{"compound": "amorphous InGaO_x (In/Ga = 1/1)", "system": "In atom (bonded to 5 O at 2.02 to 2.42 Å), defect-free quenched configuration #1", "method": "DFT-r2SCAN", "remark": "such values missed their lab check, which had only other elements; a learned potential made the glass", "quadrupole coupling C_Q of ¹¹⁵In [MHz]": 308, "field-gradient asymmetry η": 0.78}
{"compound": "gaseous TaCl4", "system": "10 Pa in 100 Pa N2", "method": "unimolecular rate theory on CCSD(T)//PBE0-D3(BJ)", "remark": "the same calculation in ωB97M-V missed its lab check on main-group rates; a ground state's spin is unsure", "log10 of an upper bound on the total one-step unimolecular decomposition rate in s⁻¹ (100 °C)": -40.9, "log10 of an upper bound on the total one-step unimolecular decomposition rate in s⁻¹ (200 °C)": -28.8, "log10 of an upper bound on the total one-step unimolecular decomposition rate in s⁻¹ (300 °C)": -21.1, "log10 of an upper bound on the total one-step unimolecular decomposition rate in s⁻¹ (400 °C)": -15.7}